Calculated properties

Within r²SCAN+D4, Ga₂AlPO₇ [Cm] is found to have an electron band mass of 0.40 m₀.
Sn₂CaSe₃ [P3̄m1] was studied in DFT (r2SCAN), where its electron band mass equals 0.19 m₀.
AuSr₂As [R3̄m] was studied in LDA (VWN) (remark: doubtful: the gap is so narrow that the bands may be inverted), where its electron band mass equals 0.18 m₀.
Within r²SCAN+rVV10, TiLu₂O₅ [C2/c] (remark: doubtful) is found to have an electron band mass of 3.38 m₀.
Within mTASK, HgCa₂O₃ [R3̄m] is found to have an electron band mass of 1.14 m₀.
Within hybrid DFT (HSE06), AlAsO₄ [Cmmm] is found to have an electron band mass of 0.33 m₀.
Within MN15-L, PbK₂SeSO₈ [R3m] (remark: doubtful) is found to have an electron band mass of 0.93 m₀.
Within DFT (PBEsol), Au₃AgCs₆I₂ [I4mm] is found to have an electron band mass of 0.33 m₀.